TaNiPt (Amm2), 1 + 1 superlattice by SevenNet-l3i5 (machine-learned potential) → Debye temperature from elastic constants 218.3 K
ordered Ba₀.₅Sr₀.₅C₂ (#8), 1:1 superlattice by PET-OMat-S+D3(BJ) (machine-learned potential) → Debye temperature from elastic constants 214.6 K
Ti₂WAl₂Ga (#12) by PET-OMat-S (machine-learned potential) → Debye temperature from elastic constants 452.5 K
MgZnS2 (P3m1), 1 + 1 superlattice by GGA-PBEsol → Debye temperature from elastic constants 334.9 K